[r²SCAN] orthorhombic GaCsOBr2 (space group Pnma): formation enthalpy = -1.68 eV/atom
[r²SCAN] trigonal thallium monoselenide (TlSe) (space group P-3m1): formation enthalpy = -0.34 eV/atom; vs measured: TlSe (I4/mcm): formation enthalpy -14.65 kcal/mol (298 K)
[r2SCAN+rVV10] monoclinic HgCuBiS3 (space group Pc): formation enthalpy = -0.29 eV/atom
[PBEsol] Sc2RhIr (space group Fm-3m): formation enthalpy = -1.02 eV/atom
[r2SCAN+rVV10] monoclinic CeLi2Br4Cl2 (space group C2/m): formation enthalpy = -1.90 eV/atom
[r²SCAN] CsClO4 (space group Pnma): formation enthalpy = -0.75 eV/atom; vs measured: formation enthalpy -443.1 kJ/mol, or -0.7654 eV/atom (298 K)
[r²SCAN] trigonal RbSO3Br (space group P-3m1): formation enthalpy = -1.47 eV/atom
[r²SCAN] cubic MgLa3 (space group Pm-3m): formation enthalpy = -0.04 eV/atom
[r²SCAN] OsCu2Be3 (space group P4/mmm): formation enthalpy = -0.09 eV/atom
[PBE] cubic Tc2MoSi (space group Fm-3m): formation enthalpy = -0.26 eV/atom
[r2SCAN+rVV10] galenobismutite (Bi2PbS4): formation enthalpy = -0.52 eV/atom
[r²SCAN] hexagonal TaCdS2 (space group P6_3/mmc): formation enthalpy = -0.93 eV/atom